Calculated properties

tetragonal TaBO4(110)/cubic GaN(110) stack | r2SCAN+rVV10 | work of separation 1.98 J/m² | shortest distance across 1.88 Å | interface dipole 1.00 eV
cubic NdTe(100)/cubic PdGa(100) stack | r2SCAN+rVV10 | work of separation 1.40 J/m² | shortest distance across 2.71 Å | contact potential -1.15 eV
cubic HfN(100)/tetragonal ZnGeAs2(110) stack | r2SCAN+rVV10 (remark: this method failed a lab check: work of separation) | work of separation 1.77 J/m²
orthorhombic CaTiO3(001)/cubic ZnSe(110) stack | r2SCAN+rVV10 | work of separation 1.08 J/m² | shortest distance across 2.01 Å | interface dipole -1.71 eV